tetragonal PbClF (001)/cubic BaSe (100); r2SCAN+rVV10 with HSE06 band edges; valence band offset (film relative to the substrate): -2.15 eV; conduction band offset (film relative to the substrate): -0.532 eV
monoclinic Ca3WO6 (010)/monoclinic La2Si2O7 (011); r2SCAN+rVV10 with HSE06 band edges; valence band offset (film relative to the substrate): 0.576 eV; conduction band offset (film relative to the substrate): -1.75 eV
trigonal MgBr2 (0001)/rhombohedral Ca2AsI (0001); r2SCAN+rVV10 with HSE06 band edges; valence band offset (film relative to the substrate): -2.74 eV; conduction band offset (film relative to the substrate): 0.612 eV
cubic ZnS (110)/orthorhombic CaSnO3 (100), lattice match 2; r2SCAN+rVV10 with HSE06 band edges; valence band offset (film relative to the substrate): 2.19 eV; conduction band offset (film relative to the substrate): 1.39 eV
hexagonal BN (0001)/hexagonal WS2 (0001), lattice match 2; r2SCAN+rVV10 with HSE06 band edges; valence band offset (film relative to the substrate): -0.897 eV; conduction band offset (film relative to the substrate): 3.12 eV
tetragonal Zr3GeO8 (001)/tetragonal HfO2 (001); r2SCAN+rVV10 with HSE06 band edges; valence band offset (film relative to the substrate): 0.000572 eV; conduction band offset (film relative to the substrate): -0.589 eV
Fm-3m RbH(110) on P213 ZrOS(110), fit 2; r2SCAN+rVV10 with HSE06 band edges; valence band offset (film relative to the substrate): -0.103 eV; conduction band offset (film relative to the substrate): 0.317 eV
TiO2 (101) (I4_1/amd)/orthorhombic Sr2SnS4 (100); r2SCAN+rVV10 with HSE06 band edges; valence band offset (film relative to the substrate): -1.70 eV; conduction band offset (film relative to the substrate): -1.69 eV
cubic SrF2 (111)/cubic CdS (111)A, lattice match 2; r2SCAN+rVV10 with HSE06 band edges; valence band offset (film relative to the substrate): -3.68 eV; conduction band offset (film relative to the substrate): 3.29 eV
Fm-3m KBr(110) on Fm-3m Mg2Sn(110), fit 2; r2SCAN+rVV10 with HSE06 band edges; valence band offset (film relative to the substrate): -4.64 eV; conduction band offset (film relative to the substrate): 0.835 eV
cubic KCl (100)/orthorhombic K2PtS2 (001); r2SCAN+rVV10 with HSE06 band edges; valence band offset (film relative to the substrate): -3.35 eV; conduction band offset (film relative to the substrate): 0.834 eV
cubic CdTe (110)/rhombohedral RbLuS2 (10-11); r2SCAN+rVV10 with HSE06 band edges; valence band offset (film relative to the substrate): 0.926 eV; conduction band offset (film relative to the substrate): -1.02 eV